Calculated properties

## gas-phase dissociative electron attachment e⁻ + BCl2(NMe3) → BCl(NMe3) + Cl⁻
B2GP-PLYP-D3(BJ)//ωB97X-D3(BJ) results
remark: not checked against measurements
Eth (thermochemical, 0 K): 0.91 eV

## gas-phase dissociative ionization e⁻ + PhOMe → Ph + OCH3⁺ (rearranged) + 2 e⁻, parent molecule: anisole
B2GP-PLYP-D3(BJ)//ωB97X-D3(BJ) results
remark: this method's mean absolute error is over its lab check's limit
Eth (thermochemical, 0 K): 11.47 eV

## gas-phase dissociative ionization e⁻ + GeCl3(OMe) → GeCl3⁺ + OCH3 + 2 e⁻
PBE0-D3(BJ)//ωB97X-D3(BJ) results
remark: not checked against measurements
Eth (thermochemical, 0 K): 11.93 eV

## gas-phase dissociative electron attachment e⁻ + SnMe3(OMe) → SnMe2(OMe)⁻ + CH3
PBE0-D3(BJ)//ωB97X-D3(BJ) results
remark: not checked against measurements
Eth (thermochemical, 0 K): 0.99 eV

## gas-phase dissociative ionization e⁻ + ZnEt(SiMe3) → Zn(SiMe3) + C2H5⁺ + 2 e⁻
ωB97M-V//ωB97X-D3(BJ) results
remark: not checked against measurements
Eth (thermochemical, 0 K): 10.71 eV

## gas-phase dissociative ionization e⁻ + GaCl3(thf) → GaCl2(thf)⁺ + Cl + 2 e⁻, thf: tetrahydrofuran
ωB97M-V//ωB97X-D3(BJ) results
remark: not checked against measurements
Eth (thermochemical, 0 K): 10.80 eV

## gas-phase reaction e + B(SiCl3)Cl2 → SiCl3⁺ + BCl2 + 2e
B2GP-PLYP-D3(BJ)//ωB97X-D3(BJ) results
remark: not checked against measurements
Eth (thermochemical, 0 K): 11.54 eV

## the gas-phase dissociative ionization e⁻ + PtO(OH) → Pt(OH) + O⁺ + 2 e⁻
CCSD(T)//ωB97X-D3(BJ) results
remark: not checked against measurements; some of this molecule's thresholds have a large triples correction; spin-contaminated
Eth (thermochemical, 0 K): 17.93 eV